Simulation summary

tetragonal In$_{2}$AlP$_{2}$Sb [I$\bar{4}$m2, No. 119] by PET-MAD-S 1.6 (machine-learned potential) → wavenumber of the lowest-lying optical phonon at the Brillouin zone centre (negative if imaginary) 47.40 cm^-1
orthorhombic SiGe [Pmma, No. 51], (100) in-plane biaxial strain of +2.4% by DFT-PBE → wavenumber of the lowest-lying optical phonon at the Brillouin zone centre (negative if imaginary) 103.3 cm^-1
KHgBr3 [R3c] by PET-OMat-S (machine-learned potential) → wavenumber of the lowest-lying optical phonon at the Brillouin zone centre (negative if imaginary) -55.23 cm^-1
cubic SiC$_{7}$ [P$\bar{4}$3m, No. 215], (001) in-plane biaxial strain of +2.4% by GFN1-xTB (tight binding) → wavenumber of the lowest-lying optical phonon at the Brillouin zone centre (negative if imaginary) 481.7 cm^-1
tetragonal Zn$_{2}$STe [P$\bar{4}$m2, No. 115], (110) in-plane biaxial strain of -2.25% by DFT-PBEsol → wavenumber of the lowest-lying optical phonon at the Brillouin zone centre (negative if imaginary) 64.57 cm^-1
orthorhombic TiSi [Cmmm, No. 65], +2.25% shear deformation between [010] and [001] by DFT (LDA) → wavenumber of the lowest-lying optical phonon at the Brillouin zone centre (negative if imaginary) 132.9 cm^-1
Si2GeO6 [C2], +1.6% biaxial strain in the (010) plane, other dimensions held by DFT-PBE → wavenumber of the lowest-lying optical phonon at the Brillouin zone centre (negative if imaginary) 106.2 cm^-1
rock salt NbC [Fm$\bar{3}$m, No. 225], -2.4% biaxial (001) strain at constant perpendicular cell length by DFT-PBEsol → wavenumber of the lowest-lying optical phonon at the Brillouin zone centre (negative if imaginary) 534.5 cm^-1